monoclinic Mn3Ni2O8 [C2/m] | r²SCAN | average volume per atom 9.8 A^3/atom
tetragonal TaOsMg2K4O6F6 [I4/mmm] | r²SCAN+rVV10 | ΔE vs. competing phases 17 meV per atom | DOS(E_F) 0.00 per eV per atom
Li2Se [Pnma] | r²SCAN | density ρ 3.07 g/cm3 | ΔE vs. competing phases 55 meV per atom | cohesive energy E_c 3.27 eV/atom [experiment: Li2Se (Fm-3m): density 2.91 g/cm³, cohesive energy 3.34 eV per atom (heats of formation)]
tetragonal Sn3Hf5Ba [P4/mmm] | r²SCAN | E_form -0.31 eV/atom
CaZrSe3 [P21/m] | r²SCAN | E_form -1.83 eV/atom
orthorhombic InCdIr [Pmmm] | r²SCAN+rVV10 | density ρ 11.08 g/cm3 | ΔE vs. competing phases -6 meV per atom | cohesive energy E_c 4.03 eV/atom | DOS(E_F) 0.30 per eV per atom
DyV2O4 [Fddd] | r²SCAN+U | E_form -2.94 eV/atom
tetragonal CuV [P4/nmm] | r²SCAN | average volume per atom 12.6 A^3/atom
Zn6In3GaAl2S15 [P31m], (0001) surface | r²SCAN+rVV10 (remark: may be polar) | surface energy per unit area 0.58 J m-2
monoclinic RhOSe [C2/c] | r²SCAN+rVV10 (remark: the magnetic order is undecided) | maximum magnetic moment on an individual atom 0.37 Bohr magnetons | magnetic polarization J 0.07 T | Fermi-level spin polarization magnitude 3 % | energetic preference for ferromagnetism over the lowest-lying alternative ordering 0.0 meV per magnetic atom
monoclinic Nb2ZrO7 [Cm] | r²SCAN | magnetic moment per atom 0.00 μB/atom
monoclinic V2GaO4 [P2/c] | a test of r²SCAN+U's magnetic order (no splitting calculated) (remark: not an altermagnet) | mean altermagnetic spin-splitting energy calculated with the HSE06 hybrid functional 0.000 eV
rhombohedral Al2Sb3F15 [R3] | r²SCAN | average volume per atom 14.8 A^3/atom
triclinic Ga7Fe21O40 [P1] | r²SCAN+U | magnetic moment per atom 0.90 μB/atom
Sn(OH)Br [P42/nmc] | r²SCAN+rVV10 | density ρ 4.00 g/cm3 | ΔE vs. competing phases 35 meV per atom | cohesive energy E_c 3.58 eV/atom
Mn22GaB6 [F-43m] | r²SCAN+DMFT at 600 K with a fixed double counting | magnetic-ion PDOS normalized to the total DOS at the poorer DMFT gap edge (0 when the gap is absent or determined by a wide band) 0.00 %
Co4As11Te [Cm] | r²SCAN | modulus of rigidity 82 GPa | Young modulus 199 GPa
tetragonal ReSr2O4 [I4/m] | HSE | computed minimum direct band gap 2.30 eV | density ρ 5.88 g/cm3 | ΔE vs. competing phases 6 meV per atom
orthorhombic Fe2CoCa2N3 [Immm] | r²SCAN | E_form -0.46 eV/atom
tetragonal SnSrO [P4/nmm] | r²SCAN (remark: the magnetic order is undecided) | maximum magnetic moment on an individual atom 0.24 Bohr magnetons | magnetic polarization J 0.03 T | Fermi-level spin polarization magnitude 59 % | energetic preference for ferromagnetism over the lowest-lying alternative ordering 0.0 meV per magnetic atom
monoclinic In2MgCu2S5(100) surface [Cm] | r²SCAN (remark: may be polar) | surface energy per unit area 0.67 J m-2
rhombohedral GaZnNi3CoTi2 [R3m], double counting: fixed, bands: pbesol, kelvin: 600 | PBEsol+DMFT at 600 K with a fixed double counting | magnetic-ion PDOS normalized to the total DOS at the poorer DMFT gap edge (0 when the gap is absent or determined by a wide band) 0.00 %
NiGaO3 [R3] | r²SCAN+U | maximum magnetic moment on an individual atom 1.59 Bohr magnetons | energetic preference for ferromagnetism over the lowest-lying alternative ordering 7 meV per magnetic atom
Cr2ZnN [P63/mmc] | r²SCAN | density ρ 6.59 g/cm3 | ΔE vs. competing phases 97 meV per atom | cohesive energy E_c 3.69 eV/atom | DOS(E_F) 0.34 per eV per atom
SrCaV2O6 [Pmc21] | r²SCAN | E_form -3.02 eV/atom
Zn4In2AsPTe4 [Pmm2] | r²SCAN+rVV10 | magnetic moment per atom 0.00 μB/atom
La2YRhO6 [P21/c] | r²SCAN+rVV10 | average volume per atom 13.2 A^3/atom
tetragonal GaBiO3 [P4mm] | r²SCAN | magnetic moment per atom 0.00 μB/atom
tetragonal VYLiO4 [P-421m] | r²SCAN+U | maximum magnetic moment on an individual atom 0.71 Bohr magnetons | magnetic polarization J 0.00 T | energetic preference for ferromagnetism over the lowest-lying alternative ordering -54 meV per magnetic atom
monoclinic Be2MgH6 [C2/c] | r²SCAN | average energy required to remove all H2 0.45 eV per molecule | theoretical gravimetric H2 release capacity 12.50 %
RhVS4 [P2/m] | r²SCAN+rVV10 | density ρ 4.54 g/cm3 | ΔE vs. competing phases 47 meV per atom | cohesive energy E_c 4.63 eV/atom | DOS(E_F) 0.22 per eV per atom
monoclinic KSiC11NF6 [Pm] | r²SCAN+rVV10 | magnetic moment per atom 0.00 μB/atom